We ran LDA on neutral V_Bi in tetragonal Rb2Mg2SbBi in P4mm (24-atom cell, from the pure elements) (remark: doubtful) and found that its defect formation energy is 3.0 eV.